First-principles data

Pd(111) (Fm-3m)/Ba3P2O8(0001) (R-3m) interface, coincidence cell 2
functional: r2SCAN+rVV10
remark: this method failed a lab check: work of separation
separation work: 0.553 J/m²

CdTe(110) (F-43m)/Si(100) (Fd-3m) interface, coincidence cell 2
functional: r2SCAN+rVV10
separation work: 1.16 J/m²
shortest interfacial contact distance: 2.50 angstrom
interface dipole: -0.633 eV

Ag(100) (Fm-3m)/PdSe2(001) (Pbca) interface
functional: r2SCAN+rVV10
remark: this method failed a lab check: work of separation
separation work: 0.996 J/m²

LaCd(100) (Pm-3m)/ScPdSb(100) (F-43m) interface, coincidence cell 2
functional: r2SCAN+rVV10
remark: this method failed a lab check: work of separation
separation work: 2.04 J/m²